DFT results

Within PET-OMat-S (machine-learned potential), Cr₂LaKO₆ (space group No. 123) is found to have a lowest zone-centre optic mode frequency (negative when imaginary) of 97.28 cm^-1.
FeS (space group No. 194) was studied in CHGNet 0.3.0 (machine-learned potential), where its lowest zone-centre optic mode frequency (negative when imaginary) equals -142.7 cm^-1.
ZrTiPd2Sn2 (space group P-4m2) (at 6 GPa) was studied in PBEsol, where its lowest zone-centre optic mode frequency (negative when imaginary) equals 105.8 cm^-1.
Within PET-OMat-S (machine-learned potential), HfSiC₂ (space group No. 160) is found to have a lowest zone-centre optic mode frequency (negative when imaginary) of 128.5 cm^-1.
Within PBE, LuYSe₂F₂ (space group No. 166) (biaxially strained by -1.6% in the (0001) plane) is found to have a lowest zone-centre optic mode frequency (negative when imaginary) of 44.37 cm^-1 and an ε_∞ (isotropic average) of 5.730.
LaAgZnAs2 (space group P3m1) (+1.8% shear strain between [1-100] and [0001]) was studied in PBEsol, where its lowest zone-centre optic mode frequency (negative when imaginary) equals 53.88 cm^-1.
GeZrN₂ (space group No. 187) was studied in PBE, where its lowest zone-centre optic mode frequency (negative when imaginary) equals -273.2 cm^-1.
NiSi (space group No. 59) was studied in rev-vdW-DF2 (remark: doubtful: it relaxed to a cell whose proportions differ from the given one's by over 8%), where its lowest zone-centre optic mode frequency (negative when imaginary) equals 179.9 cm^-1.
Within LDA, Pb2OTe (space group P-4m2) is found to have a lowest zone-centre optic mode frequency (negative when imaginary) of -196.5 cm^-1.
VNiNaO₄ (space group No. 63) was studied in PET-OMat-S (machine-learned potential), where its lowest zone-centre optic mode frequency (negative when imaginary) equals 80.99 cm^-1.
Within LDA, MoNbS₄ (space group No. 187) is found to have a lowest zone-centre optic mode frequency (negative when imaginary) of 36.69 cm^-1.
Mg2ZnO3 (space group P-3m1) (+2% uniaxial strain along [0001], other dimensions held) was studied in rigid-ion Morse (force field), where its lowest zone-centre optic mode frequency (negative when imaginary) equals 146.2 cm^-1.
Cd3SiTe (space group Pmmm) was studied in MACE-MPA-0 (machine-learned potential) (remark: doubtful: it relaxed to a cell whose proportions differ from the given one's by over 8%), where its lowest zone-centre optic mode frequency (negative when imaginary) equals 10.76 cm^-1.
Within rigid-ion Morse (force field), α-AlLiO₂ (uniaxial [1-100] strain of +0.8%) is found to have a lowest zone-centre optic mode frequency (negative when imaginary) of 289.1 cm^-1.
Within PBEsol, PdHf₂ (space group No. 139) is found to have a lowest zone-centre optic mode frequency (negative when imaginary) of 114.8 cm^-1.
beta-InSe (space group No. 194) ((0001) plane strained biaxially by +1.5%, remaining dimensions unchanged) was studied in MACE-MPA-0+D3(BJ) (machine-learned potential), where its lowest zone-centre optic mode frequency (negative when imaginary) equals 16.62 cm^-1.